Compound & Space group & Method & Result \\
\hline
Pb5HgSSe5 & R3 & HSE06 & calculated smallest valence-to-conduction band gap at the same k-point 1.826 eV \\
orthorhombic VNb$_6$Au & Amm2, No. 38 & r²SCAN & atomic volume 17.3 Å3/atom \\